First-principles data

Q: What does r2SCAN give for the (107) surface of VZn2 intermetallic in I4/mmm?
A: The work function is 4.37 eV.

Task: estimate the r2SCAN result for Nb5Ir7 in Pmm2.
Answer: net magnetic moment 0.00 μB per atom

Q: What does PBEsol against the same mixture relaxed again give for Ta2CuGa3 intermetallic in P63/mmc (compare: mixture)?
A: The energy in PBEsol above the mixture of its competing phases is -17 meV per atom.

Q: What does HSE06 give for Pt15TcSe16 (platinum technetium selenide) in Fmmm?
A: The theoretical band gap is 0.56 eV.

Task: estimate the G0W0@r²SCAN result for Sr2(O2)F2 in C2/m (start: r²SCAN).
Answer: least direct gap by G0W0 from r2SCAN 6.96 eV and excess of the least direct gap over the band gap by G0W0 from r2SCAN 0.37 eV

Task: estimate the r2SCAN result for ErNiGeSi2 in Cmmm.
Answer: volume 16.4 Å³ per atom

Q: What does r2SCAN give for CdGa2SiN4 in I-42m?
A: The net magnetic moment is 0.00 μB per atom.

Task: estimate the r2SCAN result for W3B2 (tungsten boride) in Fddd.
Answer: density 15.97 g/cm³, energy above competing phases 39 meV/atom, cohesive energy 7.53 eV/atom and states at Fermi level 0.25 per eV per atom

Q: What does r2SCAN give for Ga3Ir(NO2)4(NO3)16 in P1?
A: The bulk modulus is 11 GPa.

Q: What does r²SCAN+rVV10 give for InSbSe in Pnma (elements: metals)?
A: The energy of the cheapest swap of two unlike atoms is 2.37 eV.

Q: What does HSE06 give for Tl2MnGeTe4 in I-42m?
A: The theoretical least direct gap is 0.78 eV.

Q: What does BEEF-vdW, on RPBE's structures give for the (221) surface of Li3Pd5 intermetallic in Cmmm?
A: The adsorption energy of H by BEEF-vdW is -0.33 eV, the adsorption energy of S by BEEF-vdW is -1.53 eV and the adsorption energy of H less that of S by BEEF-vdW is 1.20 eV.

Task: estimate the r²SCAN+rVV10 result for PtIn intermetallic in P6/mmm.
Answer: density 12.70 g/cm³, cohesive energy 4.96 eV/atom and states at Fermi level 0.232 per eV per atom

Q: What does r²SCAN+rVV10 give for AgCu3In4Te8 in P1?
A: The elongation of the equilibrium shape is 1.13, the share of the equilibrium shape on its main form of face is 16 % and the sphericity of the equilibrium shape is 0.924.

Task: estimate the r2SCAN result for Pr2Pa2O7 (praseodymium protactinium oxide) in Fd-3m.
Answer: density 8.43 g/cm³ and energy above competing phases 4 meV/atom

Task: estimate the r2SCAN result for the (112) surface of TaZn2Ga in P4/mmm.
Answer: surface energy 1.81 J/m²

Task: estimate the HSE06 result for TiMoN2 in P63/mmc.
Answer: net magnetic moment 0.12 μB per atom

Task: estimate the r²SCAN+rVV10 result for sodium hexachloromolybdate(III) in P-31c.
Answer: density 2.59 g/cm³, energy above competing phases 6 meV/atom and cohesive energy 3.52 eV/atom

Q: What does r2SCAN give for LaMgRu in C2/m?
A: The bulk modulus is 50 GPa.

Q: What does r2SCAN give for the (211) surface of NpNi4Pt in F-43m?
A: The surface energy is 1.99 J/m².

Task: estimate the r2SCAN result for the (100) surface of Ti5Ru6Al intermetallic in Immm.
Answer: surface energy 2.78 J/m²

Q: What does r2SCAN give for InSn4Bi intermetallic in C2/m?
A: The volume is 28.4 Å³ per atom.

Task: estimate the r2SCAN result for Ti7TaC8 (titanium tantalum carbide) in Fm-3m.
Answer: shear modulus 206 GPa and Young's modulus 494 GPa

Q: What does r2SCAN give for the (11-20) surface of Zr5GaSn3 in P63/mcm?
A: The work function is 4.03 eV.